Computed values

Crystal & Symmetry & System & Theory & Strain energy [meV atom⁻¹] & Average in-plane normal stress (+ tensile, − compressive) [GPa] \\
\hline
AlInO3 & R3c & +1.6% biaxial strain in the (0001) plane & GGA-PBEsol & 7.000 & 7.029 \\